formula & case & theory & remark & E_sol (ref. free La atom) [eV] \\
\hline
additional lanthanum atom in the amorphous GeO2 matrix & total cell charge 0, mean over cells of the lowest-energy site & DD-PBE0 on r2SCAN geometries & not checked against measurements; a learned potential made the glass; charge or spin leaves the guest in some cells & -8.08 \\